Computed values

## low-density non-crystalline InGaZnO4 (mass density 5.53 g/cm³), O atom (bonded to 1 In and 2 Ga; 2.89 Å from the defect) at an O vacancy (charge +2; the missing O was bonded to 2 In and 2 Ga; nearest metals In at 2.3 Å, Ga at 2.5 Å, In at 2.6 Å, Ga at 3.0 Å and Ga at 3.3 Å)
HSE06 on r²SCAN geometries results
remark: such values missed their lab check; a learned potential made the glass
quadrupole coupling C_Q of ¹⁷O: 5.81 MHz